First-principles data

Task: estimate the r²SCAN result for the (1 0 $\bar{1}$) face of CoInS$_3$Ti (P2$_1$/m, no. 11) (outermost layer In, subsurface S, from the bulk band edges).
Answer: electron affinity χ 4.0 eV

Q: What does r²SCAN give for the (10$\bar{1}$0) face of BGdNi$_4$ (P6/mmm, no. 191) (outermost layer Gd$_2$Ni$_2$, subsurface NiB and, on the other side, outermost layer NiB, subsurface 4 Ni)?
A: The average surface energy of the two slab faces is 2.10 J m⁻² and the mean tensile surface stress τ (in-plane average) is 1.7 N/m.

Q: What does r²SCAN give for the (0 0 1) face of Ba$_3$F$_2$In$_2$O$_5$ (I4/mmm, no. 139) (outermost layer F, subsurface Ba)?
A: The out-of-plane displacement of outer fluorine atoms (positive away from the slab centre) is -0.11 Å.

Q: What does r2SCAN+rVV10 give for the (010) surface of C10H12Br10S8 (P-1) (ending in 2 H over S)?
A: The E$_{surf}$ is 0.1 J m⁻².

Task: estimate the HSE result for the complex formed by a hydrogen interstitial and arsenic at the silicon position (H$_{\mathrm{i}}$–As$_{\mathrm{Si}}$) in α-quartz O$_2$Si (remark: As_Si–H_i(+2) is lower with its parts further apart).
Answer: (+2/0) CTL above the VBM 2.05 eV and (+2/0) CTL below the CBM 5.74 eV

Task: estimate the r2SCAN with HSE06 band edges result for Al on Si's site in Ag10Si4O13 (P-1) (site 2i at 0.22 0.58 0.75) (remark: further charges may be stable).
Answer: no. of unpaired e⁻ (charge 0) 1 and no. of unpaired e⁻ (charge -1) 0.00

Q: What does r²SCAN give for hexagonal OZr (P$\bar{6}$2m, no. 189)?
A: The formation energy per atom is -2.9 eV per atom.

Task: estimate the HSE result for fluorine at the oxygen position (FO) in orthorhombic O$_3$Sb$_2$ (Pccn, no. 56) (4c lattice site at (0.25, 0.25, 0.52) in reduced coordinates).
Answer: (+1/-1) CTL above the VBM 2.59 eV and (+1/-1) CTL below the CBM 0.60 eV